crystal	symmetry	case	method	remark	result
chalcopyrite AlCuTe2	-	-	PET-OMat-S (machine-learned potential)	-	volume 28 Å³ per atom
NiRu8MoTa2	P3m1	-	DFT-r2SCAN	-	volume 15 Å³ per atom
PtHfS4	P-1	at the lattice parameters of HfPtSe4	r²SCAN+D3(BJ)	doubtful: a control may not isolate what it is meant to, or may not be quite as described	calculated smallest direct gap 1.348 eV
SnAlCo	I4mm	-	DFT-HSE06	-	calculated band gap 0.0 eV
BaV3O8	C2/m	-	DFT (LDA)	-	net moment 0.1 μB per atom
As2SeSBr2	Pm	-	rVV10	-	energy of formation -0.4 eV per atom
GeSiO4	Fdd2	-1.5% uniaxial strain along [001]	vdW-DF-cx	-	mean electron mass 0.57 electron masses
TaZn7	Fm-3m	+3% uniaxial strain along [111], other dimensions held	DFT-r2SCAN	doubtful	energy relative to the unstrained cell 7.117 meV/atom
Hf2C	P-3m1	-	r²SCAN+D3(BJ)-ATM	-	volume 16 Å³ per atom
AlCo2AgTe4	I-42m	-	MACE-MPA-0 (machine-learned potential)	not the ground state; doubtful: the cell is unstable against strain in DFT	shear modulus (Hill average) 18.13 GPa; Young's modulus (Hill average) 47.88 GPa; elastic constant C11 61.32 GPa; elastic constant C12 34.96 GPa; elastic constant C13 36.94 GPa; elastic constant C33 60.17 GPa
MnCo2Fe3	P-3m1	-	revTPSS	-	net moment 2.4 μB per atom
Cd3Mg2Se4Te	Imm2	-	DFT-HSE06	-	density 4.719 g/cm³; mean distance to the nearest neighbour 2.645 Å; lattice constant a 4.366 Å; lattice constant b 4.367 Å; lattice constant c 30.61 Å; mean distance from the Cd site to its 4 nearest neighbours 2.689 Å
Au2CaGeS2Se2	C2	-	vdW-DF-cx	doubtful: it includes the strain energy of another functional's geometry	energy of formation -0.6 eV per atom
In2GeTe4	I-4m2	on the lattice of Bi2GeTe4	DFT-r2SCAN	-	density of states within about 0.2 eV of the Fermi level 0.546 states/eV per atom
Cu3Ag2Zn	Cmmm	-	MACE-MPA-0 (machine-learned potential)	doubtful: it relaxed to a cell whose proportions differ from the given one's by over 8%	shear modulus (Hill average) 27.43 GPa; Young's modulus (Hill average) 75.68 GPa; Poisson's ratio (Hill average) 0.379; longitudinal speed of sound in a polycrystal 3.948 km/s; transverse speed of sound in a polycrystal 1.740 km/s; elastic Debye temperature 240.3 K
C6H2B2Cl2Se4	P-1	at p = 2 GPa	mTASK	doubtful	mean electron mass 3.98 electron masses
SnCdCu2S3Se	Cm	Cm-ordered, unlike-pair fraction 50%	PET-OMAD-S (machine-learned potential)	-	volume 22 Å³ per atom
Sn3In3SrBa2H3	R3	-	DFT (LDA)	doubtful: it includes the strain energy of another functional's geometry	energy of formation -0.5 eV per atom
SnCo2Ti	P4/mmm	+1% (001) biaxial strain	DFT-r2SCAN	-	lowest optical phonon at the zone centre (negative if imaginary) 131.7 cm⁻¹
In4P2BiSb	Pmm2	-1.5% uniaxial strain along [100], other dimensions held	DFT-r2SCAN	-	calculated band gap 0.0 eV
MnRbFrF5	Pmmm	-	DFT-HSE06	-	bulk modulus 21 GPa
SnNi6Sr2	C2/m	-	DFT-r2SCAN	doubtful	lattice constant a 9.549 Å; lattice constant c 5.879 Å
CoCu4Al2	R-3m	-	DFT-PBEsol	-	net moment 0.1 μB per atom
NiRuMo2Si2	F-43m	-	PET-OMat-S (machine-learned potential)	-	energy of formation -0.1 eV per atom
Sc3ZnS	Cmcm	-	vdW-DF2	-	density of states within about 0.2 eV of the Fermi level 0.649 states/eV per atom
RuMoNb2	P4/mmm	-	MACE-MPA-0 (machine-learned potential)	without LO-TO splitting	top optical phonon 254 cm⁻¹
Si4Se5O	C2/m	-	optB86b-vdW	-	density of states within about 0.2 eV of the Fermi level 0.331 states/eV per atom
WY6O12	R-3	-	DFT-PBEsol	-	onset of strong absorption (10 per μm) 3.616 eV; reflectance at 589 nm 15.98 %; refractive index at 589 nm 2.332; extinction coefficient at 589 nm 0.000; refractive index at 193 nm 2.514; extinction coefficient at 193 nm 0.805
Sn4CuPt3Ba2	P-4m2	uniaxial strain ∥ [001]: +4.5%, transverse dimensions constant	DFT-r2SCAN	doubtful	energy relative to the unstrained cell 17.15 meV/atom
TaW2Mo3	I4/mmm	-	DFT-HSE06	-	calculated band gap 0.0 eV
HfLiNaTeO6	R3	-	WC	doubtful: it includes the strain energy of another functional's geometry	energy of formation -2.1 eV per atom
AuCl3	P2_1/c	-	TASK	-	calculated band gap 1.6 eV